Calculated properties

With DFT (PBEsol), we obtain for La4Ni2Zn2BC (I4/mmm, tetragonal) (remark: doubtful: the cell and its end members may not have kept one structure) a mixing enthalpy with respect to P4/mmm La2NiZnC and P4/mmm La2NiZnB of -9.458 meV/atom.